## monoclinic Rb2FeI4 (P21, no. 4)
r²SCAN+U+rVV10 results
effective mass of holes in the b direction: 3.1 m0
hole mass along the a-axis: 3.1 m0

## tetragonal La2Ir4InSb3 (P-4m2, no. 115)
r2SCAN meta-GGA results
mean atomic volume: 21.7 Å3/atom

## monoclinic Cu(VO)2(PO4)2 (P21/c, no. 14)
r²SCAN+U results
abs(CQ) for V: 11.9 MHz
highest ν_NQR(V): 2.56 MHz
main component Vzz of the EFG tensor at P: -1.46 ×10²¹ V/m²
P-site field-gradient asymmetry parameter: 0.96

## C12H12Br2CuN2 (C2/c)
r²SCAN+rVV10 results
theoretical minimum direct band gap: 1.33 eV

## orthorhombic Eu2(CO3)2(C2O4)·2H2O (Amm2, no. 38)
r2SCAN meta-GGA results
heat of formation: -1.75 eV/atom

## tetragonal CrCo2GaC (P4/mmm, no. 123)
r2SCAN meta-GGA results
abs(CQ) for Co: 47.4 MHz
highest ν_NQR(Co): 9.87 MHz
main component Vzz of the EFG tensor at Ga: 2.79 ×10²¹ V/m²
Ga-site field-gradient asymmetry parameter: 0.00
abs(CQ) for Ga: 11.5 MHz
highest ν_NQR(Ga): 5.77 MHz

## rhombohedral Tl2HgZrCl6 (R3, no. 146)
HSE06 hybrid DFT results
theoretical minimum direct band gap: 3.73 eV
theoretical Eg^SOC: 3.68 eV
theoretical lowest direct energy gap with spin–orbit effects: 3.68 eV

## cubic Fe5Co3 (Im-3m, no. 229)
r2SCAN meta-GGA results
mean atomic volume: 11.4 Å3/atom

## monoclinic Na3SmEr2Te6 (C2/m, no. 12)
r²SCAN+rVV10 results
remark: 4f levels left out
E_hull: 2 meV per atom
calculated density: 5.89 g cm⁻³
SOC-corrected formation energy: -1.546 eV/atom

## Sc3MgN (Pm-3m)
r2SCAN meta-GGA results
mean Bader charge on scandium atoms: 0.98 e
mean Bader charge on magnesium atoms: -0.83 e
mean Bader charge on nitrogen atoms: -2.11 e

## trigonal AcZnSnH (P3m1, no. 156)
r2SCAN meta-GGA results
density of states effective mass for electrons: 1.7 m0
effective density of states in the conduction band at 300 K: 5.5e+19 cm⁻³
energy separation to the next conduction band: 1.09 eV
mh*: 0.14 m0
hole DOS effective mass: 0.26 m0
valence band effective density of states Nv at 300 K: 3.3e+18 cm⁻³

## cubic KBaGdWO6 (F-43m, no. 216)
r²SCAN shifted to the HSE06 gap results
direct absorption onset at α = 10 μm⁻¹: 4.67 eV
α_dir(589 nm): 0.00 per μm
ideal solar cell efficiency η (thickness L = 0.5 μm, direct absorption): 0.0 %

## hexagonal Nb2RuAl3 (P63/mmc, no. 194)
r2SCAN meta-GGA results
ε2^inter(0.5 eV): 79
ε2^inter(0.75 eV): 45
ε2^inter(1 eV): 45
ε2^inter(1.25 eV): 36
ε2^inter(1.5 eV): 29
ε2^inter(2 eV): 24

## tetragonal Nb2VPt (P42/mmc, no. 131)
r2SCAN meta-GGA results
ρ × λ (worst axis): 19.1 ×10⁻¹⁶ Ω m²

## Y4PtCu3 (Pmm2)
r2SCAN meta-GGA results
lightness (L*): 78
redness (a*): 3
CIELAB b*: 11
C* (CIELAB color): 12

## Gd2TeI2 (R-3m)
r²SCAN+rVV10 results
mean Bader charge on gadolinium atoms: 1.53 e
mean Bader charge on tellurium atoms: -1.61 e
mean Bader charge on iodine atoms: -0.72 e